| Crystal | Symmetry | System | Functional | Result | experiment |
|---|---|---|---|---|---|
| Y₃ZnAl₂ | No. 123 | - | LDA | density of states within about 0.4 eV of the Fermi energy 0.591 states/eV per atom | - |
| CaMgSn | No. 129 | - | GGA-PBEsol | density of states within about 0.4 eV of the Fermi energy 0.240 states/eV per atom | - |
| Sc₅Nb₂O₁₂ | No. 12 | biaxial ε∥ = -1%, (100) plane | r2SCAN+D3(BJ) | density of states within about 0.4 eV of the Fermi energy 0.057 states/eV per atom; strain-induced change in total energy 2.086 meV/atom; ⟨σ∥⟩ (tension positive) -2.991 GPa | - |
| ZrTi₄VN₆ | No. 156 | - | GGA-PBEsol | density of states within about 0.4 eV of the Fermi energy 0.469 states/eV per atom; G_VRH 186.9 GPa; E_Hill 463.8 GPa; single-crystal elastic constant C11 526.2 GPa; single-crystal elastic constant C12 164.1 GPa; single-crystal elastic constant C13 198.3 GPa | - |
| Ba₃PbSbSe₂Br | No. 71 | - | LDA | density of states within about 0.4 eV of the Fermi energy 0.167 states/eV per atom | - |
| Ti₆Nb₃NiPd₂ | No. 65 | [100]–[001] shear strain: +2.25% | HSE | density of states within about 0.4 eV of the Fermi energy 0.744 states/eV per atom; strain-induced change in total energy 1.683 meV/atom; shear stress σs 1.477 GPa | - |
| Zr₃CuAu₂Ga₃Sn₃ | No. 2 | biaxial ε∥ = -2%, (010) plane | HSE | density of states within about 0.4 eV of the Fermi energy 0.317 states/eV per atom; strain-induced change in total energy 8.202 meV/atom; ⟨σ∥⟩ (tension positive) -3.393 GPa | - |
| Mn3Pt | R-3m | - | AM05 | density of states within about 0.4 eV of the Fermi energy 1.398 states/eV per atom; spin polarization P close to the Fermi level 8.46 %; largest on-site spin moment 0.497 μB | Mn3Pt (cubic, Pm-3m): ordered moment 3 μB (for Mn, 77 K) |
| TiB | P21/m | - | r2SCAN+SOC | density of states within about 0.4 eV of the Fermi energy 0.516 states/eV per atom | - |
| Sr₆Ir₃Zn₂Cd | No. 8 | - | HSE | density of states within about 0.4 eV of the Fermi energy 0.513 states/eV per atom; energy of mixing ΔE_mix (reference states: Sr₂IrZn and Sr₂IrCd, both in space group R3m) 0.017 meV/atom | - |
| Pd3PtTe4 | C2/m | - | GGA-PBEsol | density of states within about 0.4 eV of the Fermi energy 0.517 states/eV per atom; G_VRH 22.66 GPa; E_Hill 63.97 GPa; highest zone-center phonon frequency of the computed cell 179.9 1/cm; energy of mixing ΔE_mix (reference states: PdTe and PtTe, both in space group P63/mmc) -4.718 meV/atom; Poisson's ratio (Hill) 0.412 | - |
| YAgZn | No. 187 | - | HSEsol+SOC | density of states within about 0.4 eV of the Fermi energy 0.580 states/eV per atom | - |